Simulation summary

Calculations on VCp2 adsorbed on α-cristobalite SiO2(101) with 4.9 single silanols per nm² (coverage 0.61 per nm², intact) with RPBE-D3//r2SCAN+rVV10 (remark: the same calculation in r2SCAN+rVV10 missed its lab check) yield an adsorbate binding energy E<sub>b</sub> (more negative = stronger binding) of -0.63 eV.
Calculations on the breaking of the Si-O bond in a cluster model of SiO<sub>2</sub>, Si(OSiH<sub>3</sub>)F<sub>2</sub>-OSiH<sub>3</sub>, on reaction with H<sub>3</sub>PO<sub>4</sub> in the aqueous phase (3 further explicit waters, etchant at 1 mol/L, associative path) with DLPNO-CCSD(T)/CBS//B3LYP-D4 plus ωB97M-V/SMD solvation (remark: this method missed its lab check; in ωB97M-V/SMD it lies below a neighboring minimum, so is no barrier from that side) yield a G(TS1) − G(separated reactants) for Si–O formation at 25 °C of 39.5 kJ mol⁻¹ and a TS2 free energy vs. free reactants (2 H transfers, 25 °C) of 68.9 kJ mol⁻¹.
With HSE06 on r2SCAN geometries, we obtain for an O atom (bonded to 4 In at 2.08 to 2.47 Å) in amorphous In-Ga-Zn-O (In:Ga:Zn = 2:1:1) (defect-free, quenched sample 1) (remark: such values missed their lab check; a learned potential made the glass) a C_Q (e²qQ/h) of ¹⁷O of 3.12 MHz.
Calculations on an Al atom (bonded to 4 Cl; one of 2 alike) of gaseous aluminium trichloride dimer (Al2Cl6) (isolated molecule) with PBEsol ΔSCF on r2SCAN+rVV10 geometries (remark: its lab check passed, but lacked some of these elements) yield an Al 2p3/2 binding energy shift relative to Al bonded to 3 Cl in gas-phase AlCl<sub>3</sub> of -0.09 eV.
With ωB97M-V//ωB97X-D3(BJ), we obtain for the gas-phase dissociation Ru(tBu-dad)⁻ → Ru⁻ + tBu-dad (tBu-dad: 1,4-di-tert-butyl-1,4-diazabutadiene) (remark: not checked against measurements; an atom's spin-orbit lowering may be too small) a 0 K dissociation energy of 1.90 eV.
With r2SCAN on HSE06 geometries, we obtain for a defect pair of interstitial H and interstitial Fe (H<sub>i</sub>–Fe<sub>i</sub>) in Si (charge +2, spin 3/2, about Cs symmetry, nucleus: Si with 4 Si at 2.36 to 2.41 Å and 1 Fe at 2.77 Å, 2.77 Å from the atom with the most spin, mean of 2 alike) (remark: the isotropic part lacks core polarization) a ²⁹Si isotropic hyperfine coupling constant of -5.01 MHz and a b(²⁹Si) (A∥ = a + 2b) of -0.45 MHz.
With RPBE//rev-vdW-DF2, we obtain for the reaction Co(acac)2* → Co(acac)* + acac* on Si-terminated CoSi2(111) (acac: acetylacetonate) (remark: this method puts whole depositions too far uphill) a reaction energy with each species adsorbed separately of -1.41 eV.
With r2SCAN, we obtain for the Σ57 (227)[1-10] symmetric tilt grain boundary in bcc W (remark: this method missed its lab check) a GBE of 2.789 J m-2 and an excess volume per unit area of 0.35 Å.
Calculations on the initial uptake of tricarbonyl(trimethylenemethane)ruthenium after the inhibitor acetic acid (100 Pa; a layer with a one-molecule gap in each cell wherever it stays) on bare Ru(0001) versus β-Si3N4(0001) with 6.0 OH and 6.0 NH per nm² (precursor at 10 Pa) with transition-state theory on rev-vdW-DF2//r2SCAN+rVV10 (no better than guessing on published processes) (remark: this method missed its lab check on sticking probabilities; first steps on ideal surfaces, not a film's selectivity; the slab has a lower form; this approach missed its lab check on selectivity; uptake on Ru(0001) is rough; uptake on hydroxylated Si3N4 may be too low) yield a decimal log of the ratio of uptake rates on Ru(0001) and on OH-terminated Si<sub>3</sub>N<sub>4</sub> at 150 °C of -11.4.
With r2SCAN+rVV10 on r2SCAN geometries, we obtain for Cu_i in amorphous MgSiO<sub>3</sub> (charge 0, mean over cells) (remark: not checked against measurements; a learned potential made the glass) an E<sub>m</sub> (10 Å, from lowest-energy site) of 1.63 eV.
Calculations on the reaction C4H10N* → C4H9* + HN* at a full inhibitor layer of butylamine (bound by BuNH2 → C4H10N* + ½ H2; 5.9 per nm²) on bare Mo(110) (1.54 nm² cell) with optB88-vdW//r2SCAN+rVV10 (remark: r2SCAN+rVV10 missed its lab check on layers' densities and losses) yield an activation energy E<sub>a</sub> of 1.34 eV.
With HSE06 on r2SCAN+rVV10 geometries, we obtain for antipolar orthorhombic (Pbca) HfO2 with Si on 6.25% of the cation sites, with the dopants filling adjacent cation planes in turn, normal to the polar phase's c axis (stress-free, Hf30Si2O64 cell) (remark: not checked against measurements) a shift of the highest occupied level from its position in the polar Pca2_1 phase, using anion alignment of 0.01 eV and an anion-aligned conduction band edge, with the polar Pca21 phase's conduction band edge as zero of -0.23 eV.
With HSE06 on r2SCAN geometries, we obtain for a Ga atom (bonded to 4 O and 1 H; to 5 O without the defect; 1.77 Å from the defect) at an O vacancy holding one H (charge +1; as H on metal; the missing O was bonded to 3 Ga; nearest metals Ga at 1.7 Å, Ga at 1.9 Å, Ga at 2.5 Å, Ga at 3.1 Å and Ga at 3.5 Å) in amorphous Ga<sub>2</sub>O<sub>3</sub> (a-Ga<sub>2</sub>O<sub>3</sub>) (remark: such values missed their lab check; a learned potential made the glass) a C_Q(⁷¹Ga) of -33.5 MHz.
Calculations on a Pca2_1 Hf<sub>0.5</sub>Zr<sub>0.5</sub>O<sub>2</sub>(001) ferroelectric capacitor with Si-terminated CoSi<sub>2</sub>(001) electrodes under short-circuit boundary conditions (6 cation planes thick, ordered alloy, fluorite-type CoSi2 strained to fit the film, abrupt single-domain model, polarization counted from cubic fluorite, at the interface that the polarization points toward) with r2SCAN+rVV10 (remark: not checked against measurements; the electrode is strained by up to 5.1%) yield a 2D density of Hf(film)···Si(electrode) close contacts of 15.1 per nm², a shortest Hf(film)–Si(electrode) distance of 2.82 Å and a mean contact distance between the film's hafnium and the electrode's silicon atoms of 2.96 Å.
Calculations on Ti substituting for Ni at the Σ9 (221)[1-10] symmetric tilt grain boundary in CsCl-type NiAl (substituting for Ni 1.3 Å from the boundary plane, one solute atom per 0.74 nm²) with r2SCAN (remark: not checked against measurements) yield a segregation energy relative to a substitutional site in bulk NiAl (negative = favorable segregation) of -0.35 eV.
With r2SCAN with HSE06 band edges, we obtain for Ta incorporated on the Si sublattice (TaSi) in alpha-Si<sub>3</sub>N<sub>4</sub> (on the 6c site with 4 N neighbours at a mean 1.74 Å) (remark: spin-orbit coupling matters here, and is left out; less sure for a partly filled d or f shell; the host's gap may be too narrow; this method missed its lab check) a (+1/0) donor level above the valence band of 3.59 eV, a (+1/0) donor level below the conduction band of 2.54 eV, a (0/-1) acceptor level above the valence band of 4.57 eV and a (0/-1) acceptor level below the conduction band of 1.56 eV.
With r2SCAN, we obtain for a defect pair of interstitial H and Cl incorporated on the C sublattice (H<sub>i</sub>–Cl<sub>C</sub>) in 4H-SiC (P6<sub>3</sub>mc) (4H polytype, charge -1, C1 but nearly Cs symmetry, local vibrational mode: the highest of 3, mainly a stretch of Si-H) a vibrational frequency in the harmonic approximation of 2186 cm⁻¹ and a harmonic vibrational frequency of the deuterated defect (H → D) of 1565 cm⁻¹.
Calculations on an adlayer of iPr-amd on Ni(111) (1.32 nm² cell, iPr-amd: N,N'-diisopropylacetamidinate) with RPBE//rev-vdW-DF2 (remark: not checked against measurements; the surface itself rearranges; at best metastable in rev-vdW-DF2; a forced packing, past saturation) yield an E<sub>f</sub>/adsorbate (mean) at 3.0 per nm², gas references CH<sub>4</sub>, NH<sub>3</sub> and H<sub>2</sub> of 11.96 eV.
With r2SCAN, we obtain for Zr5Te4 (I4/m) (r2SCAN structure) a product of bulk resistivity and electron mean free path for current along a, with constant mean free path of 24.8 ×10⁻¹⁶ Ω m², a ρ₀λ product along c (constant mean free path approximation) of 26.9 ×10⁻¹⁶ Ω m² and a ρλ product (constant mean free path, from the direction-averaged conductivity) of 25.4 ×10⁻¹⁶ Ω m².
Calculations on Fe incorporated on the Zn sublattice (FeZn) in ZnO (in its lowest form at each charge) with DD-r2SCAN (remark: not checked against measurements) yield a relaxation volume in charge state 0 of 1.6 Å3, a rate of change of formation energy with (001) in-plane biaxial tensile strain at charge 0 of -24 meV/%, a lowest slope of formation energy vs. tensile strain among defect orientations, uniaxial stress along [100], charge 0 of -11 meV/% and a dE_f/dε for uniaxial stress ∥ [100] (ε > 0 in tension, q = 0, max. over orientations) of 1 meV/%.
With rev-vdW-DF2//r2SCAN+rVV10, we obtain for the reaction Sc* + 3 F* + 2 SiBr4(g) → Sc vacancy + ScFBr2(g) + 2 SiFBr3(g) at a top Sc atom (originally bonded to 5 F) on ScF<sub>3</sub>(100) (5-fold-coordinated site) (1.62 nm² cell) (remark: r2SCAN+rVV10 missed its lab check on which materials etch; the vacancy's form may be peculiar to r2SCAN+rVV10) an energy change of the overall reaction per etched atom of 4.38 eV.
With r2SCAN+rVV10, we obtain for the reaction Si-O + HCl → Si-Cl + H-O of one molecule with one Si-O bond in Si<sub>32</sub>C<sub>16</sub>O<sub>48</sub>H<sub>32</sub> supercell representing OSG (SiCOH) with one CH<sub>2</sub> bridge per three oxygen bridges (at one 1.63 Å bond picked as typical, with the attacked Si bonded to 3 O and 1 C, and the leaving O to 2 Si at an angle of 140° to the bond, with the molecule beside it, before it reacts) (remark: the glass is a bond-switching model) a Bader effective charge of the Si being attacked of 3.15 e, a Bader charge on the leaving O atom of -1.64 e, a partial charge (Bader) on the molecule's Cl of -0.39 e and a transferred-H Bader charge of 0.38 e.
With a collision-limit estimate on PBE0-D3(BJ), we obtain for the gas-phase reaction LaCl2(OtBu) → LaCl2 + OtBu (remark: not checked against measurements) a log10 of the upper limit to the high-pressure-limit rate constant (s⁻¹) at 200 °C of -34.5, a log10 of the upper limit to the high-pressure-limit rate constant (s⁻¹) at 300 °C of -25.1 and a log10 of the upper limit to the high-pressure-limit rate constant (s⁻¹) at 400 °C of -18.6.
With LDA, we obtain for an α-PbO<sub>2</sub>-type (TiO<sub>2</sub>)_16 cell with Ca occupying 1 and Ta occupying 2 of the Ti positions (lowest arrangement found, stress-free) (remark: the same calculation in r2SCAN+rVV10 missed its lab check; the rutile cell can't hold a distortion that may lower it; these methods wrongly put other TiO2 phases below rutile; the α-PbO2-type cell's phonons weren't tested) a relative energy (rutile = 0) of -43.2 meV per formula unit.